N on O's site in amorphous InGaZnO4 (cooled at 270 K/ps), at an O site originally bonded to Zn at 1.89 Å, Zn at 1.95 Å, Zn at 2.10 Å, In at 2.17 Å | HSE06 (remark: a learned potential made the glass; not checked against measurements, and a related check on crystals missed; a single hole may be bound too weakly; one site in one model) | effective correlation energy U -0.45 eV